First-principles data

[r2SCAN+rVV10] single-silanol-terminated (101) surface of α-cristobalite SiO2 with a hydroxyl density of 4.9 nm⁻², etch step (*O)3Si(CH3) + HF(g) → (*O)3SiF + CH4(g) (HF replacing CH3), 1.63 nm² supercell: highest occupied level of the slab (before the step, relative to vacuum) = -7.98 eV, lowest unoccupied level of the slab (before the step, relative to vacuum) = -1.35 eV, change in the cell's outward dipole (at the transition state, from the surface before the step) = 0.01 e Å